DFT-LDA predicts that RuTi2Zr2 (space group R-3m, #166) (remark: doubtful: it includes the strain energy of another functional's geometry) has a formation energy of -0.29 eV/atom.
DFT-LDA gives B4PAsSb2 (space group R3m, #160) (-1% axial strain in the [11-20] direction) a ΔE vs. the undeformed cell of 1.255 meV/atom and an axial stress under uniaxial loading (tensile positive) of -2.659 GPa.
PET-OMAD-S (machine-learned potential) predicts that AgYBaS2Se (space group Cmcm, #63) has a V/N of 24.6 Å³ per atom.
r²SCAN gives HfGe (space group P6_3/mmc, #194) a lattice parameter a of 4.014 Å, a lattice constant c of 5.635 Å, a crystallographic density Dx of 10.61 g/cm³ and an average nearest-neighbor distance ⟨dNN⟩ of 2.712 Å.
PET-OMat-S (machine-learned potential) predicts that Ga3B4P7 (space group R3m, #160) has a wavenumber of the lowest-lying optical phonon at the Brillouin zone centre (negative if imaginary) of 58.73 cm-1, an average lattice thermal conductivity at 300 K of 35.23 W m⁻¹ K⁻¹, a κL (⊥ c, 300 K) of 42.18 W m⁻¹ K⁻¹, a κL,c(300 K) of 21.31 W m⁻¹ K⁻¹ and a direction-averaged lattice contribution to the thermal conductivity at 300 K with every element isotopically pure of 37.24 W m⁻¹ K⁻¹.
GGA-PBEsol gives Cd5S2Se3 (space group R-3m, #166) a mean density of states in a window of roughly ±0.2 eV centred on EF of 0.195 states/eV per atom.
TPSS predicts that BaSI (space group Immm, #71) has a calculated E_gap of 2.51 eV.
mBJ predicts that Ba2GaVO6 (space group Fm-3m) has an electron band mass of 2.39 mₑ.
HSE predicts that Cu5Co (space group P4/mmm, #123) (+2.25% axial strain in the [001] direction) has a V/N of 12.2 Å³ per atom.
r²SCAN50+SOC predicts that Zn2Cd3STe4 (space group R3m, #160) has a calculated smallest direct gap of 3.157 eV.
GGA-PBEsol gives AlCaNaH6 (space group F-43m, #216) a formation energy of -0.30 eV/atom.
rVV10 predicts that SbS (space group P-3m1, #164) (applied [11-20]–[0001] shear of +1.5%) has a ΔE vs. the undeformed cell of 0.390 meV/atom and a τ of 0.338 GPa.
DFT-LDA gives BiPbCsCl6 (space group P312, #149) (remark: doubtful: it relaxed to a cell whose proportions differ from the given one's by over 8%) a calculated E_gap of 3.12 eV.
r²SCAN+rVV10 predicts that SnCo2LaSi (space group I4mm, #107) (at the lattice parameters of LaCo2SiGe) has a mean density of states in a window of roughly ±0.2 eV centred on EF of 0.515 states/eV per atom.
r²SCAN predicts that MgGeSnS3 (space group P3m1, #156) has a crystallographic density Dx of 4.158 g/cm³, an average nearest-neighbor distance ⟨dNN⟩ of 2.703 Å, a lattice parameter a of 3.871 Å, a lattice constant c of 9.595 Å and a ⟨dNN⟩ (Ge site, 6-fold coordination) of 2.724 Å.
MACE-MPA-0 (machine-learned potential) gives TiMoZr2Si4 (space group Pm, #6) a wavenumber of the lowest-lying optical phonon at the Brillouin zone centre (negative if imaginary) of 117.5 cm-1.
r²SCAN predicts that InN (applied [1-100]–[11-20] shear of +3.6%) has an average nearest-neighbor distance ⟨dNN⟩ of 2.161 Å, a shortest center-to-vertex distance in the N coordination polyhedron of 2.161 Å and a longest N bond length in the first coordination shell of 2.173 Å.
r²SCAN gives InMg8 (space group I4/mmm, #139) a mean density of states in a window of roughly ±0.2 eV centred on EF of 0.366 states/eV per atom.
HSE predicts that CdLi2GeSe2Te2 (space group C2, #5) has a calculated smallest direct gap of 1.961 eV and an orientationally averaged effective hole mass (harmonic average) of 0.485 mₑ.
M06-SX predicts that ilmenite-type LiNbO3 (space group R-3) (+1% biaxial strain in the (11-20) plane) has a calculated E_gap of 6.21 eV. As measured, unstrained LiNbO3 (R3c) has an optical gap of 3.78 eV.
PET-OMat-S (machine-learned potential) gives Zn4STe3 (space group P3m1, #156) a wavenumber of the lowest-lying optical phonon at the Brillouin zone centre (negative if imaginary) of 32.47 cm-1.
r²SCAN gives TiLi2K2Se4 (space group C222, #21) (applied [100]–[001] shear of +0.75%) an ε(0) of 10.7.
GGA-PBEsol gives ZnSn2N (space group P6_3/mmc, #194) (remark: doubtful) a mean density of states in a window of roughly ±0.2 eV centred on EF of 0.382 states/eV per atom.
B1WC gives CdMgTeS (space group Pm, #6) (applied [001]–[010] shear of +5.4%) a calculated smallest direct gap of 1.966 eV, a ΔE vs. the undeformed cell of 3.110 meV/atom and a τ of 0.653 GPa.
optB86b-vdW gives orthorhombic ZnGeN2 (space group Pna2_1, #33) ((001) biaxial strain, ε∥ = +2.25%, ε⊥ = 0) a calculated E_gap of 1.69 eV. When unstrained ZnGeN2 (Pna21) is measured, the band gap is 3.4 eV (photoluminescence).
HLE16 gives NbKO3 (space group P4mm, #99) (-1% axial strain in the [001] direction) a direction-averaged optical dielectric constant of 5.641, a long-wavelength index of refraction (isotropic average) of 2.375 and a signed birefringence (nε − nω) of -0.322. Measurements on unstrained NbKO3 (Amm2) find an electronic permittivity of 4.69 and a refractive index of 2.2 (single crystal, at 633 nm). Measurements on unstrained NbKO3 (orthorhombic, Amm2) find a size of the birefringence of 0.1323 (single crystal, at 1064 nm).
HSE03 gives GaZrSc2C (space group P4/mmm, #123) a V/N of 17.8 Å³ per atom.
optB88-vdW gives PtMn2W (space group P4/mmm, #123) a magnetization M of 0.48 μB per atom.
SCAN gives ZnCuNiMg (space group F-43m, #216) (pressure: 7.5 GPa) a mean density of states in a window of roughly ±0.2 eV centred on EF of 0.390 states/eV per atom and a mean Fermi velocity ⟨vF⟩ of 8.168 10⁵ m/s.
DFT-LDA predicts that In4As3Sb (space group R3m, #160) has a formation energy of -0.17 eV/atom.
r²SCAN gives Li2KF3 (space group Immm, #71) ((010) biaxial strain, ε = +0.8%) a ΔE vs. the undeformed cell of 0.405 meV/atom and an average in-plane stress (σxx + σyy)/2 (tensile > 0) of 0.698 GPa.
r²SCAN predicts that Ag2Ga2GeO6 (space group C2/m) (at 3 GPa) has a wavenumber of the lowest-lying optical phonon at the Brillouin zone centre (negative if imaginary) of 59.62 cm-1.